compound; case; theory; remark; indium 3d5/2 core-electron binding energy shift (ΔCEBE) from the same level in the substrate [eV]
InGaZnO4 (amorphous, bare surface); "surface In atom (bonded to 3 O, and to C of the adsorbate; 0.6 Å below the adsorbate-free surface's top heavy atom) beside reacted AlMe3 (split into C2H6Al (on O and Zn) and CH3 (on In)), coverage 0.86 per nm²"; PBEsol ΔSCF on r2SCAN+rVV10 geometries; "its lab check passed, but had no case like this; one small patch, and a learned potential made the glass; other products may be lower"; -0.20